BAs (F-43m) with Zn on 1.56% of the B sites (5.7×10²⁰ cm⁻³), periodic array of neutral dopants, at the undoped r2SCAN lattice by DFT-r2SCAN (remark: not checked against measurements) => average relative lattice constant change expected on relaxing the supercell 0.271 %, fractional lattice constant change divided by dopant number density 4.75 Å³, computed strain-induced band-gap shift (dopant lattice strain only) 0.009 eV
SiH2I on the Si-terminated (112) surface of tetragonal WSi2 bearing 4.0 N(CH3)2 species per nm², 1.24 nm² cell by optB88-vdW//rev-vdW-DF2 (remark: the same calculation in rev-vdW-DF2 missed its lab check on clean surfaces; an adsorbed state may be short-lived) => adsorption energy difference from the bare surface (positive if weaker) 0.48 eV
interstitial H near the interface of SiO2 on the polar faces of 4H-SiC (model 3), 1.2 Å into the amorphous SiO2 from interface 1, the Si face, (0001), of 4H-SiC against SiO2, bonded to 1 C at charge +1, bonded to 1 Si at charge -1 by DFT-HSE06 (remark: one site in one model; shallow levels aren't counted) => stable charge state q at E_F = E_V (4H-SiC) 1 e, thermodynamically stable charge state with the Fermi level at the 4H-SiC CBM -1 e
a-InGaZnO (In:Ga:Zn = 1:3:6), Zn atom (bonded to 5 O; 3.48 Å from the defect) at interstitial H (charge +1; as a hydroxyl; nearest metals Ga at 2.5 Å, Zn at 2.6 Å, In at 3.0 Å, Zn at 3.0 Å and Zn at 3.1 Å) by HSE06 on r²SCAN geometries (remark: such values missed their lab check; a learned potential made the glass) => electric quadrupole interaction constant C_Q(⁶⁷Zn) 18.8 MHz
ZrCl4 on clean Au(111), coverage 0.86 per nm², intact by r²SCAN+rVV10 (remark: the real surface's reconstruction is left out) => Bader charge on the adsorbate (net, positive for electron loss) 0.01 e, change in surface work function due to the adsorbate 0.54 eV
monoclinic ZrO2 (P21/c), Ir on Zr's site, charge +3, spin 2, about C1 symmetry, nucleus: Zr with 7 O at 2.04 to 2.26 Å, 3.23 Å from the atom with the most spin by r²SCAN on HSE06 geometries (remark: hardly checked against measurements for such a metal; the isotropic part lacks core polarization; in a test radical the isotropic part was over 25% off the all-electron value) => ⁹¹Zr dipolar hyperfine term T (A∥ = a_iso + 2T) -0.89 MHz
TS2 (Al(OH)2(H2O)-OAl(OH)2(H2O) + H3PO4, Al–O cleavage, Al2O3 cluster model, aq.), 3 further explicit waters, etchant at 1 mol/L, a path on which the metal first binds the new group; at this point: Al-O breaks by B3LYP-D4/C-PCM => unsigned wavenumber of the imaginary mode 80 cm-1
dissociation of adsorbed CoH(PF3)4 into adsorbed Co(PF3)4 and H on Co(0001) by harmonic transition-state theory on RPBE//rev-vdW-DF2 (remark: it probably has a faster way to split; the reactant is unbound in this method, so this means little) => log₁₀ of the forward rate constant k_f (s⁻¹) at 200 °C 3.1, log₁₀ of the forward rate constant k_f (s⁻¹) at 300 °C 4.6, log₁₀ of the forward rate constant k_f (s⁻¹) at 400 °C 5.7
Al2O3 film on the As-terminated In0.5Ga0.5As(001) substrate, As atom (bonded to 2 Ga at 2.52 Å and 2 In at 2.58 to 2.66 Å; 3.0 Å from the defect's centre; 6.8 Å into the In0.5Ga0.5As from the interface) at interstitial H (charge +1; 9.0 Å into the In0.5Ga0.5As from the interface) in a stack by PBEsol ΔSCF on HSE06 geometries (remark: atoms' shifts narrowly missed their lab check; one small model of the interface; the alloy is an ordered stand-in) => As 3d core-level shift (CLS) from the mean binding energy inside the In0.5Ga0.5As in the absence of the defect 0.30 eV, As 3d initial-state shift with respect to the average binding energy in the interior of the In0.5Ga0.5As without the defect 0.34 eV, screening contribution to the As 3d core-level shift, referenced to the average inside the In0.5Ga0.5As without the defect -0.04 eV
α-Al2O3 (No. 167), complex formed by a carbon-on-aluminum substitution and a magnesium-on-aluminum substitution, charge +3, spin 3/2, about C1 symmetry, nucleus: O with 3 Al at 1.88 to 2.02 Å, with the most spin by PBEsol on HSE06 geometries (remark: the ground state is unsure) => isotropic ¹⁷O hyperfine constant A_iso -9.97 MHz, anisotropic ¹⁷O hyperfine coupling constant b (A∥ = a + 2b) -28.8 MHz, ¹⁷O quadrupole coupling constant -7.60 MHz, Voronoi atomic spin population ρ 0.606 electrons
the gas-phase dissociative ionization e⁻ + AsMe2(SiMe3) → AsMe(SiMe3) + CH3⁺ + 2 e⁻ by r²SCAN-D4//ωB97X-D3(BJ) (remark: not checked against measurements) => thermodynamic threshold energy at 0 K 12.60 eV
ferroelectric orthorhombic HfO2, complex formed by a fluorine-on-oxygen substitution and an oxygen monovacancy, charge 0, spin 1/2, on the O site with 3 Hf at a mean 2.10 Å and the O site with 4 Hf at a mean 2.18 Å, about C1 symmetry, nucleus: Hf with 6 O at 2.09 to 2.23 Å, 3.33 Å from the atom with the most spin by r²SCAN on HSE06 geometries (remark: the electron may be partly the host's own) => Voronoi atomic spin population ρ 0.152 electrons
OH-terminated amorphous SiO2 (4.1 OH nm⁻²), etch step (*O)3SiF + HF(g) + iPrOH(g) → (*O)2SiF2 + *OH + CH3(CH(CH3)(OH))(g) (HF breaking the Si-O back bond, with iPrOH as the proton's relay), at the Si that starts bonded to F at 1.58, O at 1.60, O at 1.61 and O at 1.63 Å, whose 1.61 Å bond breaks, 1.45 nm² cell by RPBE//r²SCAN+rVV10 (remark: r2SCAN+rVV10 missed its lab check on barriers; a higher saddle may lie on the way; one patch of a glass that a learned potential made; one site of one small amorphous model; the reference surface relaxed to a lower form; the surface is metastable, as it has a lower form) => activation energy from the adsorbed state 1.15 eV
rutile TiO2 supercell (16 formula units) with 1 Dy and 1 Ta substituting for Ti atoms, lowest arrangement found, stress-free, space group Cm, the ideal rutile cell's axes a ≤ b, single domain at 0 K and fixed strain by DFT-PBEsol (remark: the same calculation in r2SCAN+rVV10 missed its lab check; the rutile cell can't hold a distortion that may lower it; functionals disagree on how polar it is; undoped rutile TiO2 comes out much too soft) => orientationally averaged static dielectric constant 259, static relative permittivity along the a axis 282, static relative permittivity along the b axis 282, static relative permittivity along the c axis 214
cubic hafnium nitride HfN (No. 225), iron-on-hafnium substitution, rich limits set by the pure elements or spontaneous vacancies, ignoring other compounds by DFT-r2SCAN (remark: not checked against measurements) => Fe impurity formation energy in the Hf-rich limit, referenced to bulk Fe 2.43 eV, Fe impurity formation energy in the N-rich limit, referenced to bulk Fe 1.54 eV
Ca-doped Σ3 (111)[1-10] symmetric tilt grain boundary of fcc Cu, one solute atom per 0.66 nm² by DFT-r2SCAN (remark: this method missed its lab check) => lowest segregation energy, referenced to a substitutional site in bulk Cu (negative values favour segregation) 0.05 eV
amorphous indium gallium oxide with an atomic In:Ga ratio of 3:1, In atom (bonded to 5 O; to 6 O without the defect; 3.42 Å from the defect) at an O vacancy (charge +2; the missing O was bonded to 2 In and 1 Ga; nearest metals In at 2.3 Å, Ga at 2.3 Å, In at 2.4 Å, Ga at 3.2 Å and In at 3.4 Å) by LAK on r²SCAN geometries (remark: such values missed their lab check, which had only other elements; a learned potential made the glass; includes a lasting rearrangement of the glass) => ¹¹⁵In NQCC (C_Q) -251 MHz
hexagonal Re (No. 194), isolated [2-1-10] wire in vacuum, 0.74 nm in diameter,, 8 atoms per repeat by DFT-r2SCAN => bond deficit of the ideal cut normalised to the bulk bond count (r_cut = 3.29 Å) 33 %, fraction of undercoordinated atoms in the ideal bulk-cut structure 88 %
cleavage of CH3CH2CH3* into CH3CH2CH2* and H* on Al/Cu-terminated η2-CuAl(001) (setting with b shortest and a longest) by harmonic transition-state theory on optB88-vdW//rev-vdW-DF2 (remark: the same calculation in rev-vdW-DF2 missed its lab check on barriers) => log₁₀ of the forward rate constant k_f (s⁻¹) at 200 °C -1.7, log₁₀ of the forward rate constant k_f (s⁻¹) at 300 °C 0.7, log₁₀ of the forward rate constant k_f (s⁻¹) at 400 °C 2.3, log10 of the reverse rate constant in s⁻¹ at 300 °C, per site at unit coverages -0.6, base-10 logarithm of the reactive sticking coefficient at 300 °C -11.2
cubic Rh (No. 225), N atom adsorption on the (111) surface, unreconstructed, with the B step (close-packed, with a triangular microfacet), on the vicinal (332) surface with terraces 12.3 Å wide, one N per 8.0 Å of step, with N at the step, in an fcc hollow, bonded to 2 Rh of the step's edge and 1 Rh of the terrace by RPBE on rescaled PBEsol geometries (remark: not checked against measurements; a single point with large forces left, so relaxing it would change the energy) => energy relative to the most stable terrace site 0.06 eV
H interstitial near the interface of a-Al2O3 and the (-201) face of β-phase Ga2O3, 4.7 Å into the amorphous Al2O3 from interface 1, bonded to 1 O at charge +1, bonded to 2 Al at charge -1 by TASK (remark: one site in one model; a metastable level in HSE06; the same calculation in HSE06 missed its lab check) => ε(0/-1) − E_VBM(β-Ga2O3) 2.96 eV
the transition state of the gas-phase reaction Hf(CH3O)(MeCp)2(CH3) + SiH3NHSiH3 → Hf(N(SiH3)2)(CH3O)(MeCp)2 + CH4, singlet path; second reactant: a molecular model of an imide bridge; surface modeled: silicon nitride by ωB97X-D3(BJ) => Hf–C Mayer BO (bond being broken) 0.67, H–N Mayer BO (bond being broken) 0.39, MBO of the forming Hf–N bond 0.37
hafnium zirconium oxide HfZrO4 (No. 4), interstitial silver atom, an ordered alloy by DFT-r2SCAN (remark: the spin is unsure; a lower state may be missing; the guest may have taken a host atom's site) => number of unpaired electrons (q = -1) 0.0
amorphous Ga-Zn oxide (Ga:Zn = 1:5), O atom (bonded to 4 Zn; 3.50 Å from the defect) at interstitial H (charge -1; as H on metal; nearest metals Zn at 1.7 Å, Zn at 1.7 Å, Zn at 2.2 Å, Zn at 2.8 Å and Zn at 3.4 Å) by DFT-r2SCAN (remark: not checked against measurements; a learned potential made the glass; usually not the lowest form at this charge; without the cell's charged background, about 0.2 eV higher per unit of positive charge; with the core hole its sign may differ) => initial-state oxygen 1s core-electron binding energy minus its mean value in the film without defects -0.02 eV, O 1s BE shift (initial state only, same atom, defective minus pristine) 0.03 eV